We ran DFT-HSE06 on Sr$_{2}$PBr (No. 166) and found that its calculated minimum direct band gap is 2.37 eV.
When ordered Rb$_{1.5}$Na$_{0.5}$Te (No. 31) is calculated with DFT-HSE06, the calculated minimum direct band gap is 2.50 eV, the calculated density is 3.49 g/cm^3 and the signed distance to the hull of all other phases (positive above) is 51 meV/atom.
When PdGeF$_{6}$ (No. 148) is calculated with DFT-HSE06, the calculated minimum direct band gap is 4.36 eV and the calculated band gap with SOC is 4.23 eV.
When Mg(SH)I (No. 186) is calculated with DFT-r2SCAN, the calculated minimum direct band gap is 4.04 eV.